Computed values

| crystal | symmetry | theory | bulk modulus [GPa] |
|---|---|---|---|
| Ti2SnSiO8 | Pmmm | DFT (PBEsol) | 227 |
| Hg7SSe6 | No. 44 | Stillinger-Weber (force field) | 54 |
| zinc silicon nitride | No. 156 | PET-OMat-S (machine-learned potential) | 162 |
| PbZn2SSe2 | No. 164 | PET-OMAD-S (machine-learned potential) | 70 |